First-principles data

Ti3PdC (space group C2/m, #12) was studied in DFT-r2SCAN, where its magnetic moment equals 0.02 μB per atom.
Within r2SCAN+rVV10, GdSbTe (space group P4/nmm, #129) is found to have a magnetic moment of 0.00 μB per atom.
Ca2YbSbO6 (space group Pc, #7) was studied in DFT-r2SCAN, where its magnetic moment equals 0.10 μB per atom.
Within r2SCAN+rVV10, CsHg2PuCl8 (space group P-1) is found to have a magnetic moment of 0.42 μB per atom.
BaSr3Cu8(BO3)8 (space group P222, #16) was studied in r2SCAN+U, where its magnetic moment equals 0.00 μB per atom.
Within DFT-r2SCAN, Fe15Co (space group Pm-3m, #221) is found to have a magnetic moment of 2.57 μB per atom.
YCrPoO6 (space group P-31c, #163) was studied in DFT-r2SCAN, where its magnetic moment equals 0.00 μB per atom.
Within r2SCAN+U, Li3Mn4O8 (space group C2/m, #12) is found to have a magnetic moment of 0.07 μB per atom.
Within r2SCAN+U, Ag2FeCrO4 (space group P-3m1, #164) is found to have a magnetic moment of 0.38 μB per atom.
Within r2SCAN+U, TlMnScF6 (space group P312) is found to have a magnetic moment of 0.56 μB per atom.
Within DFT-r2SCAN, Na2Ca3PaS6 (space group C2/m, #12) is found to have a magnetic moment of 0.08 μB per atom.
ytterbium gallium garnet (Yb3Ga5O12) was studied in DFT-r2SCAN, where its magnetic moment equals 0.00 μB per atom.
Within DFT-r2SCAN, CePdAs (space group P63/mmc, #194) is found to have a magnetic moment of 0.34 μB per atom.
Within DFT-r2SCAN, Mn3Co (space group P4/mmm) is found to have a magnetic moment of 1.26 μB per atom.
Eu2Cu(SO4)2(TeO3)2 (space group P-1) was studied in r2SCAN+U, where its magnetic moment equals 0.62 μB per atom.
Within r2SCAN+U, MgZnMnSiO6 (space group Cmce) is found to have a magnetic moment of 0.30 μB per atom.